Simulation summary

| Formula | Space group | Theory | Result |
|---|---|---|---|
| Se2S | P21 | r2SCAN+rVV10 | calculated minimum direct energy gap 1.63 eV |
| ZnYF5 | C2/c | r2SCAN | energy separation between the two highest valence bands 0.49 eV |